We ran HSE06-D3(BJ)//r2SCAN+rVV10 with a ωB97M-V cluster correction on the etch step (*O)3ZrF + HCl(g) → (*O)2ZrClF···*OH (HCl adding across the Zr-O back bond; Zr in place of the reacting Si atom) on α-cristobalite SiO2(101) surface with 4.9 single silanols/nm² (computational cell spanning 1.63 nm² in the surface plane) (remark: not checked against measurements; a lower adsorbed state, with the proton already passed, may exist) and found that its adsorption energy E_ads before reaction (negative = exothermic) is -0.49 eV.
We ran HSE06-D3(BJ)//r2SCAN+rVV10 on the etch step (*N)3Si(NH2) + HF(g) → (*N)3SiF + NH3(g) (HF replacing NH2) on amorphous Si3N4 with 4.3 NH2 and 4.3 NH per nm² (at the Si that starts bonded to N at 1.73, N at 1.73, N at 1.79 and N at 1.79 Å, whose 1.73 Å bond breaks, 1.16 nm² cell) (remark: not checked against measurements; one patch of a glass that a learned potential made; one site of one small amorphous model; the surface is metastable, as it has a lower form) and found that its adsorption energy E_ads before reaction (negative = exothermic) is -0.94 eV.
When the etch step (*Si)2(*SiCl)SiCl + Cl2(g) → (*Si)2SiCl2 + *SiCl2 (Cl2 breaking the Si-Si dimer bond) on Cl-terminated Si(100)-(2×1), one Cl per dimer atom (simulation cell with a 1.18 nm² cross-section parallel to the surface) is calculated with ωB97M-V//r2SCAN+rVV10 (remark: not checked against measurements), the E_ads before reaction (negative = bound) is -0.17 eV and the reaction energy from the separated reactants to the product is -1.82 eV.
When the reaction SiH3Cl(g) → SiH3* + Cl* (dissociative adsorption; SiH3 goes to the Ge atom and Cl to the Si atom) at the two atoms of one dimer (bare Si and bare Ge) on Si(001)-(2×1):H surface, apart from the reacting sites (cell cross-section 2.36 nm² parallel to the surface) is calculated with ωB97M-V//r2SCAN+rVV10 (remark: not checked against measurements), the E_ads before reaction (negative = bound) is -0.56 eV and the reaction energy relative to the separated reactants is -2.30 eV.
We ran RPBE//r2SCAN+rVV10 on the reaction O-H* + Hf(NEtMe)4 → O-Hf(NEtMe)3* + HNEtMe (first ligand exchange) on hydroxylated monoclinic ZrO2(-111) with 4.5 bridging OH/nm² (cell cross-section 1.33 nm² parallel to the surface) (remark: not checked against measurements) and found that its E_ads before reaction (negative = bound) is 1.05 eV, its net reaction energy including product desorption, from separated reactants to separated products is 0.04 eV, its energy of reaction from isolated reactants to isolated products, at the best site identified is -0.65 eV, its ΔE_rxn from the separated reactants to the adsorbed products, prior to desorption is 0.95 eV and its product desorption energy is -0.91 eV.
When the etch step *Hf + *OH + HI(g) → *Hf-I + H2O(g) (HI turning OH into H2O) on hydroxylated monoclinic HfO2(001), with 7.6 bridging OH per nm² (simulation cell with a 1.06 nm² cross-section parallel to the surface) is calculated with HSE06-D3(BJ)//r2SCAN+rVV10 (remark: not checked against measurements), the E_ads before reaction (negative = bound) is -0.56 eV, the reaction energy ΔE = E(separated products) − E(separated reactants) is -0.03 eV, the ΔE_rxn (separated reactants → adsorbed products, before desorption) is -1.16 eV and the E_des of the gaseous product is 1.14 eV.
When the reaction SiCl4(g) → SiCl3* + Cl* (dissociative adsorption) at two neighbouring top atoms (bare C and bare C) on otherwise H-covered 4H-SiC(000-1) (0.98 nm² cell) is calculated with RPBE//r2SCAN+rVV10 (remark: not checked against measurements), the E_ads before reaction (negative = bound) is 0.23 eV and the reaction energy relative to the separated reactants is -1.22 eV.
When the etch step (*Ge)3GeH + HCl(g) → (*Ge)3GeCl + H2(g) (HCl replacing H) on Ge(111), with one H on each top Ge atom (1.25 nm² cell) is calculated with HSE06-D3(BJ)//r2SCAN+rVV10 with a CCSD(T) cluster correction (remark: not checked against measurements), the adsorption energy E_ads before reaction (negative = exothermic) is -0.13 eV, the reaction energy ΔE_r (free reactants → free products) is -0.65 eV, the ΔE (separated reactants → adsorbed products) is -0.70 eV and the desorption energy of the gas-phase product is 0.05 eV.
We ran HSE06-D3(BJ)//r2SCAN+rVV10 on the reaction SiH4(g) → SiH3* + H* (dissociative adsorption; SiH3 goes to the P atom and H to the In atom) at two top atoms that surface each other across a trough (bare In and bare P) on clean InP(110) slab (calculated in a cell of 1.47 square nanometers) (remark: not checked against measurements) and found that its adsorption energy E_ads of the reactant (negative = exothermic) is -0.45 eV and its reaction energy relative to the separated reactants is -0.48 eV.
We ran rev-vdW-DF2//r2SCAN+rVV10 on the ligand transfer F* + Si(CH3)4 → CH3* + SiF(CH3)3, which hands CH3 to a top Zn atom (originally bonded to 5 F) on ZnF2(110) surface (simulation cell with a 1.65 nm² cross-section parallel to the surface) (remark: not checked against measurements) and found that its E_ads before reaction (negative = bound) is -0.74 eV, its reaction energy ΔE = E(separated products) − E(separated reactants) is 0.45 eV, its ΔE_rxn (separated reactants → adsorbed products, before desorption) is -0.43 eV and its E_des of the gaseous product is 0.88 eV.
When the ligand transfer F* + BBr3 → Br* + BFBr2, which hands Br to a top Ga atom (originally bonded to 3 F and 2 O) on fluorinated β-Ga2O3(010), with 11.6 F per nm² (1.37 nm² cell) is calculated with RPBE//r2SCAN+rVV10 (remark: not checked against measurements; the surface is metastable, as it has a lower form), the E_ads before reaction (negative = bound) is -0.36 eV and the ΔE (separated reactants → separated products, most stable surface structure found) is -1.01 eV.
When the reaction O-AlCl2* + H2O → O-AlCl(OH)* + HCl (co-reactant's ligand exchange; following O-H* + AlCl3 → O-AlCl2* + HCl; the grafted Al is bonded to one O and two OH of the surface) on hydroxylated α-Al2O3(0001) with 15.3 bridging OH/nm² (cell cross-section 1.37 nm² parallel to the surface) is calculated with HSE06-D3(BJ)//r2SCAN+rVV10 (remark: not checked against measurements), the E_ads before reaction (negative = bound) is -0.67 eV and the net reaction energy including product desorption, from separated reactants to separated products is 0.32 eV.
When the reaction N-AlMeCl* + NH3 → N-AlCl(NH2)* + CH4 (co-reactant's ligand exchange; following N-H* + AlMe2Cl → N-AlMeCl* + CH4; the grafted Al is bonded to one N and one NH2 of the surface) on AlN(10-10) surface with every top-layer Al capped by one NH2 and every top-layer N capped by one H (cell cross-section 0.93 nm² parallel to the surface) is calculated with RPBE//r2SCAN+rVV10 (remark: not checked against measurements), the E_ads before reaction (negative = bound) is 0.06 eV, the net reaction energy including product desorption, from separated reactants to separated products is -1.03 eV, the energy of reaction from isolated reactants to isolated products, at the best site identified is -1.05 eV, the ΔE_rxn from the separated reactants to the adsorbed products, prior to desorption is -0.90 eV and the product desorption energy is -0.13 eV.
We ran HSE06-D3(BJ)//r2SCAN+rVV10 on the ligand transfer Cl* + H(Me2amd) → Me2amd* + HCl (Me2amd = N,N'-dimethylacetamidinate), which hands Me2amd to a top Cu atom (originally bonded to 4 Cl) on CuCl2(001) surface (simulation cell with a 1.67 nm² cross-section parallel to the surface) (remark: not checked against measurements; a lower magnetic state may exist; its electronic state is in doubt) and found that its E_ads before reaction (negative = bound) is -0.47 eV.